Computed values

At the rVV10 level, a delta′-NbN(10-10) slab (10.2 Å film) shows a calculated band gap of 0.00 eV. As measured, bulk NbN (phase not stated) has a band gap of 0 eV (a metal, no gap).
At the LDA level, a (110)-oriented surface of cubic Mn3Al intermetallic [Fm-3m] (8.1 Å film) (remark: not the ground state; doubtful) shows a calculated band gap of 0.00 eV.